Computed values

Compound	Case	Theory	Remark	Soft-mode share of the ionic permittivity along b	Soft-mode share of the ionic permittivity along c
anatase TiO2 supercell of 8 formula units with 1 Be and 2 Ta substituting for Ti	lowest-energy configuration found, zero stress, space group P1, axes of the ideal anatase cell with a ≤ b	DFT (LDA)	the same calculation in r2SCAN+rVV10 missed its lab check; the cell is polar, so this may be a frozen ferroelectric's response	0.20	0.24
perovskite RbTaO3	stress-free, space group Amm2, pseudocubic axes a ≤ b ≤ c	r2SCAN+rVV10	this method missed its lab check; functionals disagree on whether it's polar; the cell is polar, so this may be a frozen ferroelectric's response; one mode may be slightly unstable; the soft mode is very sensitive to the pseudopotentials	0.39	0.39